First-principles data

When the reaction Ru(EtCp)2 → Ru(EtCp)* + EtCp* (Ru(EtCp)2 = bis(ethylcyclopentadienyl)ruthenium) at a full inhibitor layer of aniline (bound by aniline → C6H6N* + ½ H2; 2.0 per nm²) on clean Co(0001) (slab cell with a surface area of 1.47 nm²) is calculated with optB88-vdW//r2SCAN+rVV10 (remark: not checked against measurements; from a constrained structure, not a true saddle; the inhibitors move aside, over an unknown barrier), the energy of the transition state with respect to the separated reactants is 0.64 eV, the ΔE‡ (from the adsorbed state) is 1.93 eV and the increase in TS energy caused by the inhibitor, relative to the uninhibited surface, each at its best site is 1.09 eV.

When the reaction [C5H7O2]* + Ta(NMe2)5 → NMe2* + [C5H7O2]Ta(NMe2)4* (Ta(NMe2)5 = pentakis(dimethylamido)tantalum) at a full inhibitor layer of acetylacetone (enol) (bound by Hacac → C5H7O2* + ½ H2; 2.7 per nm²), less one molecule per cell, on clean W(110) (slab cell with a surface area of 1.48 nm²) is calculated with optB88-vdW//r2SCAN+rVV10 (remark: not checked against measurements; from a constrained structure, not a true saddle), the energy of the transition state with respect to the separated reactants is 2.26 eV and the ΔE‡ (from the adsorbed state) is 3.45 eV.

We ran rev-vdW-DF2//r2SCAN+rVV10 on the reaction O-H* + MoO2Cl2 → O-MoO2Cl* + HCl at a full inhibitor layer of bis(dimethylamino)dimethylsilane (bound by SiMe2(NMe2)2 + H* → SiC4H12N* + C2H7N; 2.0 per nm²) on a-TiO2 with an OH site density of 4.1 sites/nm² (slab cell with a surface area of 1.46 nm²) (remark: not checked against measurements; one patch of a glass that a learned potential made) and found that its energy of the transition state with respect to the separated reactants is 0.21 eV, its ΔE‡ (from the adsorbed state) is 1.10 eV, its increase in TS energy caused by the inhibitor, relative to the uninhibited surface, each at its best site is 0.83 eV, its reaction energy to the adsorbed products, relative to the separated reactants is -0.23 eV and its energy of the separated products relative to the separated reactants is 0.05 eV.

When the reaction O-H* + MoO2Cl2 → O-MoO2Cl* + HCl at a full inhibitor layer of (dimethylamino)trimethylsilane (bound by SiMe3(NMe2) + H* → SiC3H9* + C2H7N; 2.0 per nm²) on β-Si3N4(0001) with 6.0 OH and 6.0 NH per nm² (1.50 nm² cell) is calculated with optB88-vdW//r2SCAN+rVV10 (remark: not checked against measurements; from a constrained structure, not a true saddle; the slab has a lower form), the energy of the transition state with respect to the separated reactants is 0.68 eV and the ΔE‡ (from the adsorbed state) is 1.14 eV.

When the reaction O-H* + Mo(cht)(CO)3 → O-Mo(CO)3(cht·H)* (Mo(cht)(CO)3 = tricarbonyl(cycloheptatriene)molybdenum) at a full inhibitor layer of butylphosphonic acid (bound by BuPO3H2 + OH* → PC4H10O3* + H2O; 3.4 per nm²), less one molecule per cell, on a-SiO2 with an OH site density of 4.1 sites/nm² (slab cell with a surface area of 1.45 nm²) is calculated with ωB97M-V//r2SCAN+rVV10 (remark: not checked against measurements; one patch of a glass that a learned potential made; the slab has a lower form), the energy of the transition state with respect to the separated reactants is 0.62 eV, the ΔE‡ (from the adsorbed state) is 1.40 eV, the increase in TS energy caused by the inhibitor, relative to the uninhibited surface, each at its best site is 0.59 eV and the reaction energy to the adsorbed products, relative to the separated reactants is 0.32 eV.

When the reaction [C4H9O3P]H* + HfCp(NMe2)3 → [C4H9O3P]Hf(C5H5)(NMe2)2* + HNMe2 (HfCp(NMe2)3 = (cyclopentadienyl)tris(dimethylamido)hafnium) at a full inhibitor layer of butylphosphonic acid (bound by BuPO3H2 → PC4H10O3* + ½ H2; 5.4 per nm²), less one molecule per cell, on bare Cu(111) (1.48 nm² cell) is calculated with r2SCAN+rVV10 (remark: not checked against measurements; from a constrained structure, not a true saddle; the reference layer relaxed to a lower form), the energy of the transition state with respect to the separated reactants is 1.11 eV and the ΔE‡ (from the adsorbed state) is 1.70 eV.

We ran PBE0-D3(BJ) on r2SCAN+rVV10 geometries on the reaction Si-CH3 + H2O → Si-OH + CH4 of one molecule with one Si-CH3 bond in hydrogenated amorphous silicon carbide (SiC:H) with 42% H (modelled as Si40C44H60) (at one 1.89 Å bond picked as typical, with the attacked Si bonded to 4 C, and the leaving C to 3 H and 1 Si at angles of 104°, 109° and 122° to the bond) (remark: barely checked against measurements; the glass is a bond-switching model; probably about 0.2 eV too low, to judge by coupled cluster on molecules) and found that its TS energy (relative to the isolated molecule and bare glass) is 2.11 eV and its Ea (from the molecule's lowest state next to the bond) is 2.48 eV.

We ran rev-vdW-DF2//r2SCAN+rVV10 on the reaction O-H* + HfCl4 → O-HfCl3* + HCl at a full inhibitor layer of butylphosphonic acid (bound by BuPO3H2 + OH* → PC4H10O3* + H2O; 3.3 per nm²), less one molecule per cell, on a-HfO2 with an OH site density of 6.7 sites/nm² (slab cell with a surface area of 1.19 nm²) (remark: not checked against measurements; an unconfirmed saddle; one patch of a glass that a learned potential made) and found that its energy of the transition state with respect to the separated reactants is -1.23 eV, its ΔE‡ (from the adsorbed state) is 0.28 eV and its increase in TS energy caused by the inhibitor, relative to the uninhibited surface, each at its best site is 0.08 eV.

We ran r2SCAN+rVV10 on the reaction Hf-O + H2O → Hf-OH + H-O of one molecule with one Hf-O bond in a-HfSiO4 (3 typical bonds, averaged) (remark: barely checked against measurements; a learned potential made the glass; probably about 0.2 eV too low, to judge by coupled cluster on molecules; the search is unsure in glasses with a metal; many such bonds gave no path; at some sites the attacked bond doesn't fully break) and found that its TS energy (relative to the isolated molecule and bare glass) is 0.27 eV.

When the reaction Ru(tmm)(CO)3 → Ru(tmm)(CO)2* + CO (Ru(tmm)(CO)3 = tricarbonyl(trimethylenemethane)ruthenium) at a full inhibitor layer of (dimethylamino)trimethylsilane (bound by SiMe3(NMe2) + H* → SiC3H9* + C2H7N; 3.0 per nm²), less one molecule per cell, on hydroxylated m-ZrO2(-111) slab carrying 4.5 bridging OH per nm² (slab cell with a surface area of 1.33 nm²) is calculated with r2SCAN+rVV10 (remark: not checked against measurements; an unconfirmed saddle), the energy of the transition state with respect to the separated reactants is 1.07 eV, the ΔE‡ (from the adsorbed state) is 1.89 eV and the increase in TS energy caused by the inhibitor, relative to the uninhibited surface, each at its best site is 0.37 eV.

When the reaction MoF6 → MoF5* + F* on bare Pt(111) (1.07 nm² cell) is calculated with optB88-vdW//r2SCAN+rVV10 (remark: r2SCAN+rVV10 missed its lab check on barriers; a higher saddle may lie on the way; its electronic state is in doubt), the energy of the transition state with respect to the separated reactants is 0.51 eV.

We ran optB88-vdW//r2SCAN+rVV10 on the reaction WF6 → WF5* + F* at a full inhibitor layer of bis(dimethylamino)dimethylsilane (bound by SiMe2(NMe2)2 + H* → SiC4H12N* + C2H7N; 1.8 per nm²), less one molecule per cell, on a-Al2O3 with an OH site density of 7.2 sites/nm² (slab cell with a surface area of 1.11 nm²) (remark: not checked against measurements; one patch of a glass that a learned potential made; other bonds change too; the slab has a lower form; the top may be a constrained point on the way into the layer) and found that its energy of the transition state with respect to the separated reactants is -0.28 eV and its increase in TS energy caused by the inhibitor, relative to the uninhibited surface, each at its best site is 1.02 eV.